Simulation summary

Calculations on the (11-3) surface of Sr2NdBiO6 in P21/c (ending in O (out of 3 O) over 2 O (out of 3 O) and O, from the bulk band edges) with r²SCAN (remark: 4f levels left out) yield an ionization potential of 6.00 eV.

With HSE06, we obtain for the (120) surface of Ba4Ti3O10 in Fmm2 (ending in half a plane of O over BaO, Ti, half a plane of O, BaO, 2 O, Ti, half a plane of O and BaO, from the bulk band edges) an ionization potential of 5.96 eV.

With HSE06, we obtain for the (110) surface of Ba3Zn6Si4TeO20 in C2/m (ending in O over Zn (out of ZnO) and O, from the bulk band edges) an ionization potential of 7.24 eV.

Calculations on the (001) surface plane of intermetallic Zr$_{2}$Pd$_{2}$GaBi in I$\bar{4}$2d (top layer 2 Pd, then Zr, from the bulk band edges) with HSE06 yield an ionization potential of 4.31 eV.

With r²SCAN+rVV10, we obtain for the (010) surface plane of C$_{24}$H$_{22}$Na$_{2}$O$_{12}$P$_{4}$ in P$\bar{1}$ (top layer O, then H, H, C (out of CO) and O, from the bulk band edges) an ionization potential of 6.73 eV.

With r²SCAN, we obtain for the (10$\bar{1}$0) surface plane of LaInTeO$_{6}$ in P$\bar{3}$1c (top layer In (out of InTeO$_{2}$), then 2 O, TeO$_{2}$ (out of InTeO$_{2}$) and 2 O, from the bulk band edges) an ionization potential of 6.46 eV.

With HSE06, we obtain for the (010) surface plane of orthorhombic CsCaI$_{3}$ (top layer a half layer of CsI, then I, from the bulk band edges) an ionization potential of 6.33 eV.

Calculations on the (101) surface plane of AgPb$_{4}$O$_{4}$Cl in P4/n (top layer Pb, then OCl and AgPb, from the bulk band edges) with r²SCAN+rVV10 yield an ionization potential of 5.68 eV.

With HSE06, we obtain for the (111) surface plane of Cu$_{2}$ZnSiTe$_{2}$Se$_{2}$ in Fmm2 (top layer a half layer of Zn, then Se, from the bulk band edges) an ionization potential of 5.48 eV.

With r²SCAN+rVV10, we obtain for the (001) surface plane of Ba$_{5}$As$_{4}$ (barium arsenide) in Cmce (top layer 2 Ba, then As, from the bulk band edges) an ionization potential of 2.08 eV.

With HSE06, we obtain for the (10$\bar{1}$) surface plane of Ca$_{2}$MgMoO$_{6}$ (calcium magnesium molybdenum oxide) in P2$_{1}$/c (top layer O, then O, from the bulk band edges) an ionization potential of 7.86 eV.

Calculations on the (101) surface plane of ordered CuGa$_{0.5}$Al$_{0.5}$Se$_{2}$ in I$\bar{4}$ (top layer Se, then Al, Se and Ga, from the bulk band edges) with r²SCAN yield an ionization potential of 5.28 eV.